Computed values

| crystal | space group | functional | result |
|---|---|---|---|
| WMnRu2 | Fm-3m, no. 225 | r2SCAN | imaginary part of the interband dielectric function at 0.5 eV 32; imaginary part of the interband dielectric function at 0.75 eV 30; imaginary part of the interband dielectric function at 1 eV 32; imaginary part of the interband dielectric function at 1.25 eV 27; imaginary part of the interband dielectric function at 1.5 eV 27; imaginary part of the interband dielectric function at 2 eV 39 |
| Ga2BiSb | I-42d, no. 122 | r2SCAN+rVV10 | imaginary part of the interband dielectric function at 3 eV 16; imaginary part of the interband dielectric function at 5 eV 10 |
| Y2Cu3Al | Fmmm | r2SCAN | imaginary part of the interband dielectric function at 3 eV 5.8; imaginary part of the interband dielectric function at 5 eV 6.6 |
| Mg14ZnAlO16 | Pmmm, no. 47 | r2SCAN | imaginary part of the interband dielectric function at 3 eV 0.21; imaginary part of the interband dielectric function at 5 eV 0.03 |
| MnNiRh4Ga2 | P4/mmm | r2SCAN | imaginary part of the interband dielectric function at 0.5 eV 14; imaginary part of the interband dielectric function at 0.75 eV 21; imaginary part of the interband dielectric function at 1 eV 30; imaginary part of the interband dielectric function at 1.25 eV 37; imaginary part of the interband dielectric function at 1.5 eV 32; imaginary part of the interband dielectric function at 2 eV 24 |
| Cs2BH4 | P21/m, no. 11 | r2SCAN+rVV10 | imaginary part of the interband dielectric function at 3 eV 0.20; imaginary part of the interband dielectric function at 5 eV 0.25 |
| CaMg2Ga6 | P6/mmm, no. 191 | r2SCAN | imaginary part of the interband dielectric function at 0.5 eV 62; imaginary part of the interband dielectric function at 0.75 eV 32; imaginary part of the interband dielectric function at 1 eV 19; imaginary part of the interband dielectric function at 1.25 eV 19; imaginary part of the interband dielectric function at 1.5 eV 16; imaginary part of the interband dielectric function at 2 eV 31 |
| TiNb4Mo | P-3m1, no. 164 | r2SCAN | imaginary part of the interband dielectric function at 3 eV 18; imaginary part of the interband dielectric function at 5 eV 17 |
| Ti5Fe4Co | P4/mmm, no. 123 | r2SCAN | imaginary part of the interband dielectric function at 0.5 eV 39; imaginary part of the interband dielectric function at 0.75 eV 27; imaginary part of the interband dielectric function at 1 eV 20; imaginary part of the interband dielectric function at 1.25 eV 21; imaginary part of the interband dielectric function at 1.5 eV 24; imaginary part of the interband dielectric function at 2 eV 29 |
| Sc6AsSe5 | C2/m, no. 12 | r2SCAN | imaginary part of the interband dielectric function at 0.5 eV 91; imaginary part of the interband dielectric function at 0.75 eV 18; imaginary part of the interband dielectric function at 1 eV 7.3; imaginary part of the interband dielectric function at 1.25 eV 4.4; imaginary part of the interband dielectric function at 1.5 eV 3.4; imaginary part of the interband dielectric function at 2 eV 2.5 |
| Ti3MnRh2Al3 | P-62m, no. 189 | r2SCAN | imaginary part of the interband dielectric function at 0.5 eV 37; imaginary part of the interband dielectric function at 0.75 eV 26; imaginary part of the interband dielectric function at 1 eV 21; imaginary part of the interband dielectric function at 1.25 eV 24; imaginary part of the interband dielectric function at 1.5 eV 24; imaginary part of the interband dielectric function at 2 eV 32 |
| Sc6Bi3As2Te | C2/m, no. 12 | r2SCAN | imaginary part of the interband dielectric function at 3 eV 15; imaginary part of the interband dielectric function at 5 eV 8.1 |